Calculated properties

r2SCAN run on La6IrTe2 [P31m], Cl substituting for Te, 1 in 6 finished: unit cell dimension a = 8.841 angstrom, c-axis length = 4.053 angstrom, average of the 9 shortest interatomic distances from the doping site = 3.359 angstrom, lattice volume change on a per-atom basis = -1.319 %
WC run on Pt5Co [#189], (10-10) slab, film thickness 16.4 Å finished: average DOS within approximately ±0.2 eV of the Fermi level = 1.597 states/eV per atom, spin polarization ratio near the Fermi energy = -27.60 %, max. atomic spin moment ms = 2.092 μB